DFT results

Formula, Space group, System, Theory, Result, experimental value
CSi2, P-3m1, -, DFT (PBE), mass density 2.840 g cm⁻³; mean distance to the closest neighbouring atom 1.952 Å; lattice constant a 3.209 Å; unit cell dimension c 8.938 Å; mean distance between the carbon site and the 4 closest atoms 1.879 Å, -
Al3B3N5As, Cm, -, DFT (PBEsol), mass density 3.413 g cm⁻³; mean distance to the closest neighbouring atom 1.642 Å; lattice constant a 12.44 Å; length of lattice vector b 3.051 Å; unit cell dimension c 7.098 Å; conventional-cell β 111.1 degrees, -
Se, C2/m, 4 GPa, DFT (PBEsol), mass density 6.332 g cm⁻³; mean distance to the closest neighbouring atom 2.648 Å; closest interatomic contact involving selenium 2.638 Å, Se (phase not stated) at ambient pressure: density 4.82 g/cm³ (given as specific gravity)
GaInB2N4, P2/m, -, DFT (PBEsol), mass density 4.862 g cm⁻³; mean distance to the closest neighbouring atom 1.543 Å; lattice constant a 5.193 Å; length of lattice vector b 3.266 Å; unit cell dimension c 5.670 Å; conventional-cell β 111.4 degrees, -
ScAl3O6, P-3m1, -, DFT (PBEsol), mass density 3.785 g cm⁻³; mean distance to the closest neighbouring atom 1.893 Å; lattice constant a 3.116 Å; unit cell dimension c 11.58 Å; first-shell ⟨d⟩ at the Al site 1.908 Å, -
NiSi2, P-3m1, -, DFT (PBEsol), mass density 5.134 g cm⁻³; mean distance to the closest neighbouring atom 2.345 Å; lattice constant a 2.846 Å; unit cell dimension c 5.296 Å; mean distance between the silicon site and the 3 closest atoms 2.345 Å, "NiSi2 (cubic, Fm-3m): density 4.8 g/cm³ (calculated from X-ray lattice constants)"
KCuCrN2, P-4m2, -, DFT (PBE), mass density 3.905 g cm⁻³; mean distance to the closest neighbouring atom 2.158 Å; lattice constant a 3.548 Å; unit cell dimension c 6.169 Å; mean distance between the chromium site and the 4 closest atoms 1.997 Å, -
GdNbO4, Cmmm, -, DFT (PBE), mass density 6.268 g cm⁻³; mean distance to the closest neighbouring atom 2.042 Å; lattice constant a 7.035 Å; length of lattice vector b 7.252 Å; unit cell dimension c 3.263 Å; mean distance between the gadolinium site and the 6 closest atoms 2.293 Å, -